| Compound | Symmetry | System | Method | Remark | Substitution energy E_sub [eV] |
|---|---|---|---|---|---|
| K2P3 | No. 70 | strontium substituting for potassium (Sr_K) (8-fold site), 1 in 16 | r2SCAN+D3(BJ)-ATM | - | -0.19 |
| Pt2CuAl | P4/mmm | Ca substituting for Pt, 1 in 16 | hybrid DFT (HSE06) | - | 2.19 |
| Ba5La3S8 | No. 166 | selenium substituting for sulfur (Se_S) (next to 4 Ba and 2 La), 1 in 16 | DFT (PBEsol) | - | 0.35 |
| Au4Ba2Ga3Sb | No. 21 | potassium substituting for barium (K_Ba), 1 in 6 | PET-MAD-S 1.6 (machine-learned potential) | - | 1.63 |
| Zn4SnGeO8 | I-4m2 | Bi substituting for Zn, 1 in 8 | DFT (r2SCAN) | - | 3.32 |
| SnGe5 | Cm | As substituting for Sn, 1 in 6 | PET-OMat-S+D3(BJ) (machine-learned potential) | - | 0.31 |
| YbPdTl | P31m | Ga substituting for Tl, 1 in 9 | hybrid DFT (HSE06) | - | -0.29 |
| hexagonal gallium telluride | - | palladium substituting for gallium (Pd_Ga), 1 in 16 | rVV10 | - | 0.94 |
| Ti3Al (trititanium aluminide) | No. 194 | niobium substituting for aluminum (Nb_Al), 1 in 6 | rSCAN | doubtful: it includes the strain energy of another functional's geometry | 1.93 |
| Fe2Si3 | No. 164 | ruthenium substituting for iron (Ru_Fe), 1 in 18 | r2SCAN+rVV10 | - | -0.24 |
| β-NOTa | No. 14 | chromium substituting for tantalum (Cr_Ta), 1 in 8 | hybrid DFT (HSE06) | - | 5.70 |
| C2Ga2TaTi3 | No. 156 | chlorine substituting for carbon (Cl_C) (next to 6 Ti), 1 in 8 | DFT (PBEsol) | doubtful | 1.32 |
| Mo5NbPt2 | No. 115 | zinc substituting for platinum (Zn_Pt), 1 in 8 | rev-vdW-DF2 | doubtful: it includes the strain energy of another functional's geometry | 0.68 |
| Be2S4Se3Zn5 | No. 160 | iodine substituting for selenium (I_Se) (site 1 of 3), 1 in 9 | DFT (PBEsol) | - | 2.43 |
| Ag3In3Ni4 | No. 164 | lead substituting for indium (Pb_In) (11-fold site), 1 in 9 | r2SCAN+SOC | - | 0.45 |
| N4Nb2WZr | No. 156 | molybdenum substituting for niobium (Mo_Nb) (site 1 of 2), 1 in 8 | r2SCAN+SOC | doubtful: it includes the strain energy of another functional's geometry | 1.85 |